* rhombohedral TaSi2P4 (space group R3m, No. 160): r2SCAN+D4 bulk modulus B 53 GPa
* Cd2AsI (space group P-4m2): r2SCAN+rVV10 V/N 33.0 Å³/atom
* tetragonal KTi6Bi2 (space group P4/mmm, No. 123): r2SCAN V/N 23.8 Å³/atom
* GeSe (space group P63mc), wavelength: 248: HSE06 refractive index n at 248 nm from the HSE06 band structure 2.28, double refraction at 248 nm calculated from HSE06 hybrid-functional bands 0.365
* CsLaSiO4 (space group P212121), temperature: 300: Boltzmann equation in r2SCAN average lattice thermal conductivity at 300 K (r2SCAN) 0.77 W/m·K, lattice thermal conductivity along the least conductive direction at 300 K (BTE, r2SCAN) 0.74 W/m·K, lattice thermal conductivity anisotropy ratio κ_max/κ_min at 300 K (BTE, r2SCAN) 1.08, mean phonon Γ/ω at 300 K (r2SCAN BTE) 5.00 %, relative coherence contribution to the lattice thermal conductivity at 300 K (BTE, r2SCAN) 42.00 %
* hexagonal Sc3NiAl3Ge2 (space group P-62m, No. 189): r2SCAN formation energy -0.79 eV/atom
* Zn6Ga2Sb4Te5 (space group P21), gap: HSE06, wavelength: 1550, height: 310: r2SCAN+rVV10 with the gap of HSE06, with independent particles n_max at 1550 nm 3.23
* monoclinic Na4CdP2 (space group P2_1/m, No. 11): HSE06 calculated band gap Eg 0.84 eV
* monoclinic Be2ClF7(100) surface (space group Cc, No. 9): r2SCAN+rVV10 (remark: may be polar) γ_surf 0.99 J/m2
* tetragonal InGa (space group P4/mmm, No. 123): G0W0 from r2SCAN τe at 2 eV (G₀W₀) 13.4 fs, inelastic mean free path (IMFP) of 2 eV electrons from G₀W₀ 22.9 nm, inelastic mean free path (IMFP) of 5 eV electrons from G₀W₀ 4.2 nm, G0W0 quasiparticle lifetime of holes 2 eV below the Fermi level 10.1 fs, hole IMFP at 2 eV (G0W0) 14.6 nm
* cubic WN2 (space group Fd-3m, No. 227): HSE06 calculated Eg^dir 1.42 eV, calculated band gap including spin-orbit coupling 1.37 eV, volumetric mass density 4.62 g/cm^3, energy relative to competing phases 206 meV per atom [experimental value: WN2 (hexagonal): density 7.7 g/cm³]
* triclinic Ni2CrWO8 (space group P1, No. 1): r2SCAN net spin moment 0.00 Bohr magnetons per atom
* monoclinic Be5CO5 (space group Cm, No. 8): r2SCAN electronic part of the relative permittivity at the r²SCAN level 4.53
* rhombohedral ZnMnTi2O6(11-20) surface (space group R3, No. 146): r2SCAN+U γ_surf 1.35 J/m2
* ZrTi4C5 (space group C2/m): r2SCAN V/N 10.8 Å³/atom
* orthorhombic Rb2WO2F4 (space group Ama2, No. 40), temperature: 300: Boltzmann equation in r2SCAN mean phonon Γ/ω at 300 K (r2SCAN BTE) 10.10 %